DFT results

| Formula | Symmetry | Functional | K_0 [GPa] |
|---|---|---|---|
| rhombohedral CBrN | R3m, No. 160 | PET-MAD-S 1.6+D3(BJ) (machine-learned potential) | 12 |
| Mn6C | P-31m | r2SCAN | 307 |